Calculated properties

bare (110) surface of rutile TiO2, surface Ti atom (bonded to 5 O, and to O of the adsorbate; 1.3 Å below the adsorbate-free surface's top heavy atom; one of 2 alike) beside reacted HCOOH (split into CHO2 (on Ti) and H (on O)), coverage 0.87 × 10¹⁴ cm⁻²; PBEsol ΔSCF on r2SCAN+rVV10 geometries (remark: other products may be lower; less sure, as electrons probably drifted into a level that the hole pulls down; less sure for a transition metal in a compound); Ti 2p3/2 core-level shift with respect to the substrate line 0.19 eV
zinc-blende indium(III) phosphide, iridium atom occupying an indium lattice site (IrIn), most favourable atomic arrangement for each defect charge; HSE (remark: the spin is unsure); ΔEf (q = -1, EF = E_VBM) at a hydrostatic volume change ΔV/V0 = -1.5% -100 meV; ΔEf (q = -1, EF = E_VBM) at a hydrostatic volume change ΔV/V0 = +1.5% 96 meV; formation energy shift for q = -1 at EF = EV under -2% in-plane biaxial strain on (001), energetically preferred orientation -201 meV; formation energy shift for q = -1 at EF = EV under +2% in-plane biaxial strain on (001), energetically preferred orientation -9 meV; strain-induced shift in formation energy for the lowest-energy defect orientation, uniaxial stress along [110], -1% strain, q = -1, EF = E_VBM -82 meV; strain-induced shift in formation energy for the lowest-energy defect orientation, uniaxial stress along [110], +1% strain, q = -1, EF = E_VBM -3 meV
α-aluminum oxide, complex of a fluorine atom occupying an oxygen lattice site and a carbon atom occupying an aluminum lattice site (FO–CAl), charge +1, spin 1/2, about C1 symmetry, nucleus: Al with 6 O at 1.76 to 2.17 Å, 3.14 Å from the atom with the most spin; r2SCAN on HSE06 geometries; ²⁷Al quadrupolar coupling constant 7.19 MHz; spin density integrated over the atom's Voronoi cell 0.007 electrons
HCOOH* + Cl* → HCOO* + HCl* on Rh(211) (5.6 Cl/nm² precoverage), 1.07 nm² surface supercell; r2SCAN+rVV10//rev-vdW-DF2 (remark: the same calculation in rev-vdW-DF2 missed its lab check on clean surfaces' barriers; the saddle has no imaginary mode on a rigid slab; the slab's lower magnetic state isn't used); ΔE‡ from the separately adsorbed reactants 0.59 eV; reverse activation barrier from the separately adsorbed products 0.26 eV; transition-state energy relative to that on the clean surface, both referenced to the gas phase 1.04 eV
OH-terminated α-cristobalite SiO2(101) with 4.9 single Si-OH groups per nm², band of the wag of CH2 bonded to C and O (the lower in wavenumber of 2 such; one mode per cell) at the reacting site after the step O-HfCl3* + glycol → O-HfCl2(OCH2CH2OH)* + HCl (earlier: HfCl4 binds at O-H and loses Cl as HCl), 1.6 nm² supercell; r2SCAN+rVV10 (remark: not checked against measurements; the product may have lower forms); IR band intensity per simulation cell (electric field along the surface normal) 1.1 km/mol
the reaction Ir(CO)* → Ir* + CO* on Si-terminated IrSi(011) (axes b < a < c) precovered with 15.3 Si per nm², 1.57 nm² cell; harmonic transition-state theory on RPBE//rev-vdW-DF2 (remark: the surface itself rearranges; an adsorbed state may be short-lived; the barrier may be far too high, as the path may not begin at the reactant's lowest pose; the layer is metastable; only an estimate, as no saddle converged); log10 of the site-normalized backward rate constant in s⁻¹ at unit coverages, 300 °C 13.1
Al(N(CH3)2)2 adsorbed on Al/Cu-terminated θ-CuAl2(101); RPBE//rev-vdW-DF2 (remark: the same calculation in rev-vdW-DF2 missed its lab check); formation energy ΔEf with respect to solid aluminum and gaseous CH4, NH3 and H2 3.92 eV
gaseous V(O)Et3⁺, doublet, rearranged, cation of: triethyloxovanadium; ωB97X-D3(BJ); zero-point energy 5.530 eV
HZO (Pc), yttrium atom occupying a zirconium lattice site (YZr), overall spin moment 2 μB when the defect charge is +1, 1 μB when it is 0; DD-r2SCAN (remark: the same atoms are lower as another defect; from an extrapolated curve; such values missed their lab check); lattice relaxation energy in charge state +1, starting from the relaxed structure of charge state 0 1.11 eV; Huang–Rhys factor S for relaxation in charge state +1 from the geometry of charge state 0 31
the reaction HCOOH* → HCOO* + H* on Ir(111) precovered with 7.8 Cl per nm², 1.03 nm² cell; r2SCAN+rVV10//rev-vdW-DF2 (remark: not checked against measurements; the search may have missed a lower arrangement of the layer); reaction energy relative to isolated adsorbed species, without coadsorbate interactions 0.01 eV
amorphous Hf2Si2O5N2, reaction Si-N + HCl → Si-Cl + H-N of one molecule with one Si-N bond, at one 1.7 Å bond picked for a low transition state, with the attacked Si bonded to 3 O and 1 N, and the leaving N to 2 Si and 2 Hf at angles of 88°, 121° and 142° to the bond; PBE0-D3(BJ) on r2SCAN+rVV10 geometries (remark: not checked against measurements; a learned potential made the glass; the search is unsure in glasses with a metal); pre-reaction complex (PRC) formation energy from the free gas molecule and the empty glass host 0.24 eV
3C-silicon carbide (F-43m), complex of a hydrogen interstitial and a boron atom occupying a carbon lattice site (H_i–B_C), 3C polytype, charge +1, spin 1/2, about C2v symmetry, nucleus: Si with 1 H at 1.72 Å, 3 C at 1.84 to 1.89 Å and 1 B at 2.03 Å, 2.03 Å from the atom with the most spin, mean of 2 alike; HSE (remark: probably depends on the cell's size; the isotropic part lacks core polarization); Si-29 contact hyperfine constant 13.6 MHz; axial spin-dipolar term b of the ²⁹Si A-tensor (A∥ = a_iso + 2b) -0.38 MHz
subsurface interstitial O under the Si-terminated C49-TiSi2(021) surface, axes a < c < b, the most weakly bound atom of an adsorbed layer of 9.8 O atoms/nm² (8 per cell), with the others left on the surface, most stable site up to 2.37 Å deep; rev-vdW-DF2 (remark: the real surface would probably be partly covered by its own adatoms; the layer reconstructs the surface, and other reconstructions may be lower; a whole plane shifted sideways, so it may depend on the slab's size; metastable, as a structure with another adatom moved lies over 1 eV lower); smallest of the three oxygen vibration frequencies in the rigid-lattice approximation 351 cm-1; vibrational wavenumber of O in the frozen host (intermediate mode of three) 431 cm-1; O local vibrational mode (LVM) frequency, highest of three, host frozen 703 cm-1
GaSb (F-43m) with C on 1.56% of the Ga sites (2.7×10²⁰ cm⁻³), periodic array of neutral dopants, at the undoped r2SCAN+rVV10 lattice, no spin-orbit coupling; LAK on r2SCAN geometries (remark: not checked against measurements); energy shift of the top of the valence band on doping, with the cores of the host atoms lined up -0.016 eV; Bloch character retained by the valence band edge 98 %; carbon character of the valence band edge 0.3 %
zinc-blende gallium(III) arsenide, tantalum atom occupying a gallium lattice site (TaGa), most favourable atomic arrangement for each defect charge; DD-r2SCAN; relaxation volume at charge +1, Fermi level at the top of the valence band 9.2 Å³; charge-state +1 relaxation volume, Fermi level pinned to the conduction band edge 27.4 Å³; minimum dE_f/dε over defect orientations for biaxial tensile strain in the (001) plane, q = +1, EF at the VBM -55 meV/%; max. slope of formation energy vs. (001) biaxial tensile strain across orientational variants of the defect, q = +1, EF = VBM -37 meV/%; strain derivative of the defect formation energy for uniaxial stress along [110] (tensile strain positive), charge state +1, EF at the VBM, minimum over defect orientations -27 meV/%; max ∂E_form/∂ε for [110] uniaxial stress, tension positive, maximum taken over orientations, charge state q = +1, εF = VBM -18 meV/%
monoclinic zirconium dioxide, technetium atom occupying a zirconium lattice site (TcZr), charge +2, spin 1/2, about C1 symmetry, nucleus: O with 1 Tc at 1.86 Å and 2 Zr at 2.26 to 2.29 Å, 1.86 Å from the atom with the most spin; HSE; ¹⁷O isotropic hyperfine coupling constant -3.71 MHz; anisotropic part b of the ¹⁷O hyperfine interaction (A∥ = a_iso + 2b) -13.5 MHz; CQ(¹⁷O) -5.18 MHz; ηQ 0.37; spin density integrated over the atom's Voronoi cell 0.059 electrons; spin-up minus spin-down s occupation in the atom's PAW sphere 0.001 electrons
vapor-phase SiCl2 insertion into a bond of RhH(CO)4 producing Rh(SiHCl2)(CO)4; transition-state theory with Eckart tunneling on r2SCAN-D4//ωB97X-D3(BJ) (remark: the same calculation in ωB97M-V missed its lab check on rates; may be far slower at low pressure); log10 of the high-pressure-limit rate constant (cm³ molecule⁻¹ s⁻¹) at 100 °C -20.4; log10 of the high-pressure-limit rate constant (cm³ molecule⁻¹ s⁻¹) at 200 °C -19.3; log10 of the high-pressure-limit rate constant (cm³ molecule⁻¹ s⁻¹) at 300 °C -18.5; log10 of the high-pressure-limit rate constant (cm³ molecule⁻¹ s⁻¹) at 400 °C -17.9
gaseous POCl2, name: dichlorooxophosphorus; binary-encounter-Bethe (BEB) theory on Hartree-Fock orbitals with an ωB97M-V threshold (remark: this method missed its lab check); maximum total electron ionization cross section σ_max 9.51 Å²
product complex of the gas-phase protolysis RhCp(CO)2 + CH3SH → Rh(CH3S)(CO)2 + CpH, S = 0; ωB97X-D3(BJ); length of the Rh–C bond that is cleaved in the reaction 2.34 angstrom; Mayer bond order for the rhodium–carbon bond that undergoes cleavage in the reaction 0.72; length of the H–S bond that is cleaved in the reaction 4.94 angstrom; Mayer bond order for the hydrogen–sulfur bond that undergoes cleavage in the reaction 0.00; Rh–S separation for the bond created by the reaction 2.31 angstrom; Mayer bond order of the Rh–S bond formed in the reaction 0.82
Ge(100)-(2×1), with one H on each dimer atom, reaction Ge-H* + SiH(NMe2)3 → Ge-SiH(NMe2)2* + HNMe2 (ligand exchange on a hydrogen-ended surface), 1.28 nm² cell; r2SCAN+rVV10; Si–Ge distance for the bond formed in the reaction, in the product 2.39 angstrom
layered hexagonal (held flat) AlN with Sr on 25% of the cation sites and Ti on 25% of the cation sites, stress-free, one quasi-random Al24Sr12Ti12N48 cell; GGA-PBEsol (remark: not checked against measurements); energy referenced to the wurtzite polymorph 219.8 meV per formula unit
amorphous In-Ga-Zn-O (In:Ga:Zn = 1:1:2), O atom (bonded to 2 In, 1 Ga and 1 Zn; 2.94 Å from the defect) at an O vacancy holding two H (charge 0; as two H on metals; the missing O was bonded to 1 In, 1 Ga and 2 Zn; nearest metals In at 2.1 Å, Zn at 2.1 Å, Zn at 2.1 Å, Ga at 2.5 Å and Zn at 3.4 Å); r²SCAN (remark: not checked against measurements; a learned potential made the glass; with the core hole its sign may differ); initial-state ΔBE(O 1s) vs. the O mean in the defect-free film -0.12 eV; O 1s binding energy shift without final-state effects, relative to the same atom in the absence of the defect 0.04 eV
Ni(PF3)4 adsorbed on Al/Ni-terminated NiAl(110) precovered with 4.9 C2H5 per nm², 1.64 nm² cell; rev-vdW-DF2; net adsorbate charge (Bader partitioning of the electron density) -0.04 e; work-function difference between the surface with and without the adsorbate -0.01 eV; highest adsorbate normal-mode frequency (harmonic approximation) 897 cm-1
the third transition state in the aqueous cleavage of the Si-O bond of SiF2-O in the ring SiF2O(SiH2O)3 (a cluster model of SiO2) by H3PO4, 3 further explicit waters, etchant at 1 mol/L, associative path; at this point: Si-O breaks; ωB97M-V/SMD//B3LYP-D4; Si(central)–O(leaving) Wiberg index 0.20; IAO-derived charge of the silicon center 2.03 e; IAO-derived partial atomic charge on the O being displaced -0.87 e
O₂Si-back-bonded Si dangling bond near the SiO2/Si(110) interface, 1.4 Å into the amorphous SiO2 from interface 1, total charge 0, reaction: among the atoms of Si• + H2S, a step that breaks S-H and forms Si-H; HISS (remark: one path at one site in one model; a more direct path may be much lower; the reactants have a lower arrangement; not checked against measurements); forward energy barrier 0.27 eV
amorphous Ga-Zn oxide (Ga:Zn = 1:2), Zn atom (bonded to 4 O; 3.28 Å from the defect) at an O vacancy holding two H (charge +2; as one H on metal and a hydroxyl; the missing O was bonded to 1 Ga and 3 Zn; nearest metals Ga at 1.7 Å, Zn at 2.3 Å, Zn at 2.8 Å, Zn at 3.0 Å and Zn at 3.4 Å); r²SCAN (remark: such values missed their lab check; a learned potential made the glass); QCC C_Q for Zn-67 20.5 MHz; asymmetry parameter η of the electric field gradient tensor 0.61
amorphous In-Ga-Zn-O (In:Ga:Zn = 10:1:1), In atom (neighbours O at 2.11, 2.14, 2.15, 2.25 and 2.31 Å; H at 1.87 Å; nearest metal In at 2.95 Å; 1.87 Å from the defect) at interstitial H (charge -1; as H on metal; nearest metals In at 1.9 Å, In at 2.2 Å, Ga at 2.9 Å, Zn at 2.9 Å and In at 3.1 Å); HSE06 ΔSCF on r2SCAN geometries (remark: not checked against measurements; a learned potential made the glass; usually not the lowest form at this charge; without the cell's charged background, about 0.2 eV higher per unit of positive charge); In 3d BE shift vs. mean In BE of the defect-free film 0.01 eV
amorphous In-Ga oxide (In:Ga = 1:5), In atom (bonded to 5 O; 3.88 Å from the defect) at interstitial H (charge -1; as H on metal; nearest metals Ga at 1.5 Å, Ga at 2.6 Å, Ga at 2.7 Å, In at 2.8 Å and Ga at 3.1 Å); LAK on r2SCAN geometries (remark: such values missed their lab check, which had only other elements; a learned potential made the glass; usually not the lowest form at this charge; includes a lasting rearrangement of the glass); ¹¹⁵In nuclear quadrupole coupling constant (C_Q) 129 MHz
amorphous In-Zn-O with In:Zn = 2:1, In atom (bonded to 5 O; to 6 O without the defect; 3.03 Å from the defect) at an O vacancy holding two H (charge 0; as two H on metals; the missing O was bonded to 4 In; nearest metals In at 1.7 Å, In at 2.4 Å, In at 2.4 Å, In at 2.8 Å and Zn at 3.7 Å); LAK on r2SCAN geometries (remark: such values missed their lab check, which had only other elements; a learned potential made the glass; includes a lasting rearrangement of the glass; the sign means little, as η is near 1); ¹¹⁵In nuclear quadrupole coupling constant (C_Q) -180 MHz
CdMg3Te4 (P-43m), tin atom occupying a tellurium lattice site (SnTe), ordered alloy; r2SCAN+rVV10 with HSE06 band edges (remark: spin-orbit coupling matters here, and is left out; the host's gap may be too narrow); ε(+2/0) − Ev 0.93 eV; Ec − ε(+2/0) 1.82 eV; ε(0/-1) − Ev 1.73 eV; Ec − ε(0/-1) 1.03 eV
beta-silicon nitride (P6_3/m), complex of a titanium atom occupying a silicon lattice site and an aluminum atom occupying a silicon lattice site (TiSi–AlSi), charge -1, atom: Al with 4 N at 1.82 to 1.83 Å, part of the defect; r2SCAN ΔSCF (remark: such values missed their lab check, which had only other elements); Al 2p core-level binding energy shift relative to substitutional Al on the Si site in charge state -1 0.02 eV; Al 2p initial-state CLS vs. Al_Si (q = -1) 0.07 eV; final-state component of the Al 2p CLS (vs. Al_Si with q = -1) -0.05 eV
CH2C(O)CHC(O)O(a) → CHC(O)CHC(O)O(a) + H(a) on the Pt(111) facet; optB88-vdW//rev-vdW-DF2 (remark: not checked against measurements); reaction energy relative to isolated adsorbed species, without coadsorbate interactions 0.43 eV